Computed values

crystal, system, functional, remark, result
(10-10) surface of GaN with one NH2 group on each outermost gallium atom and one hydrogen atom on each outermost nitrogen atom, "reaction NH2* + MeOH → OMe* + NH3 (surface group's replacement), 0.99 nm² supercell", r2SCAN+rVV10, -, H-N distance at the transition state (a bond that the reaction forms) 1.02 Å; Ga-O distance at the transition state (a bond that the reaction forms) 2.50 Å; O-H distance at the transition state (a bond that the reaction breaks) 2.02 Å; Ga-N distance at the transition state (a bond that the reaction breaks) 2.07 Å
β-Si3N4(0001) terminated with 6.0 NH2 and 6.0 NH groups per nm², "reaction N-H* + Al(NMe2)3 → N-Al(NMe2)2* + HNMe2 (first ligand exchange), 1.50 nm² supercell", r2SCAN+rVV10, -, H-N distance at the transition state (a bond that the reaction forms) 1.36 Å; Al-N distance at the transition state (a bond that the reaction forms) 1.95 Å; N-H distance at the transition state (a bond that the reaction breaks) 1.30 Å; Al-N distance at the transition state (a bond that the reaction breaks) 1.95 Å; lower bound on the transition state's imaginary frequency 1285 cm-1
amorphous Ta2O5 with 4.7 OH groups per square nanometer, "reaction O-Hf(NMe2)3* + H2O → O-Hf(NMe2)2(OH)* + HNMe2 (co-reactant's ligand exchange; following O-H* + Hf(NMe2)4 → O-Hf(NMe2)3* + HNMe2; the grafted Hf is bonded to one O and one OH of the surface), 1.27 nm² surface cell", r2SCAN+rVV10, one patch of a glass that a learned potential made; the starting surface has a lower form, H-N distance at the transition state (a bond that the reaction forms) 1.58 Å; Hf-O distance at the transition state (a bond that the reaction forms) 3.39 Å; O-H distance at the transition state (a bond that the reaction breaks) 1.06 Å; Hf-N distance at the transition state (a bond that the reaction breaks) 2.17 Å; lower bound on the transition state's imaginary frequency 183 cm-1